{"formula": "Sc2Ni6C", "sg": "Fm-3m", "xc": "r²SCAN", "reflectivity for light of wavelength 450 nm [%]": 48, "reflectivity for light of wavelength 550 nm [%]": 49, "reflectivity for light of wavelength 633 nm [%]": 54, "reflectivity for light of wavelength 650 nm [%]": 55}
{"formula": "LaYIrGe2", "sg": "C2/m", "xc": "r²SCAN", "reflectivity for light of wavelength 450 nm [%]": 41, "reflectivity for light of wavelength 550 nm [%]": 43, "reflectivity for light of wavelength 633 nm [%]": 46, "reflectivity for light of wavelength 650 nm [%]": 45}
{"formula": "ScTiZn6", "sg": "P-6m2", "xc": "r²SCAN", "reflectivity for light of wavelength 450 nm [%]": 50, "reflectivity for light of wavelength 550 nm [%]": 49, "reflectivity for light of wavelength 633 nm [%]": 52, "reflectivity for light of wavelength 650 nm [%]": 53}
{"formula": "Ca2Ru2GeSi", "sg": "P4mm", "xc": "r²SCAN", "reflectivity for light of wavelength 450 nm [%]": 35, "reflectivity for light of wavelength 550 nm [%]": 46, "reflectivity for light of wavelength 633 nm [%]": 43, "reflectivity for light of wavelength 650 nm [%]": 43}
{"formula": "ScPdIn2", "sg": "I4/mmm", "xc": "r²SCAN", "reflectivity for light of wavelength 450 nm [%]": 53, "reflectivity for light of wavelength 550 nm [%]": 58, "reflectivity for light of wavelength 633 nm [%]": 63, "reflectivity for light of wavelength 650 nm [%]": 63}
{"formula": "A15 V3Co", "xc": "r²SCAN", "reflectivity for light of wavelength 450 nm [%]": 64, "reflectivity for light of wavelength 550 nm [%]": 73, "reflectivity for light of wavelength 633 nm [%]": 70, "reflectivity for light of wavelength 650 nm [%]": 70}
{"formula": "Mg3Rh2Pt", "sg": "P-3m1", "xc": "r²SCAN", "reflectivity for light of wavelength 450 nm [%]": 56, "reflectivity for light of wavelength 550 nm [%]": 62, "reflectivity for light of wavelength 633 nm [%]": 64, "reflectivity for light of wavelength 650 nm [%]": 64}
{"formula": "hexagonal Ti6Sn5", "xc": "r²SCAN", "reflectivity for light of wavelength 450 nm [%]": 45, "reflectivity for light of wavelength 550 nm [%]": 45, "reflectivity for light of wavelength 633 nm [%]": 49, "reflectivity for light of wavelength 650 nm [%]": 49}